Simulation summary

| Crystal | Space group | Case | Theory | Remark | Result |
|---|---|---|---|---|---|
| TiAlN2 | I41/amd | Ir diffusion via vacancies, ordered alloy, substitutional on the N site, paired with a N vacancy | r²SCAN | - | Bader charge on Ir in the most stable configuration -2.56 e; magnetic moment of Ir in the lowest-energy state 0.01 Bohr magnetons; relaxation volume Ω_rel of the lowest-energy state 18.4 Å3; d_min(Ir-Al) in the lowest-energy configuration 2.17 Å; d_min(Ir-Ti) in the lowest-energy configuration 2.27 Å; d_min(Ir-N) in the lowest-energy configuration 2.40 Å |
| Ir atom dissolved interstitially in amorphous SiBCN with 8% H content | - | q = -1, average of the lowest-energy sites of the cells | r²SCAN | the glass is a bond-switching model; the guest binds to a flaw of the glass in some cells | Ir Bader charge -0.66 e; total spin moment M_tot 0.0 Bohr magnetons |